First-principles data

compound, system, theory, net magnetization [Bohr magnetons per atom]
As₂NiTi₆, "(101̄0)-oriented slab, about 12 Å thick (on the ordered crystal's own axes)", HSE06, 0.29